Computed values

Formula	Case	Functional	Initial mean Bader charge of surface Ga later bonded to 1 added Cl [e]	q_Ga from Bader analysis, averaged over surface Ga with 1 bonded added Cl, after modification [e]	Mean Ga–N back-bond length before modification, for back bonds that stay intact, surface Ga bonded to 1 of the added Cl [Å]	Final mean length of surviving Ga–N back bonds at surface Ga coordinated by 1 added Cl [Å]
GaN(10-10) with one NH2 on each top Ga and one H on each top N, after adsorption of 8.1 HCl per nm²	A = 0.99 nm² per surface cell	r2SCAN+rVV10	1.69	1.67	1.954	1.932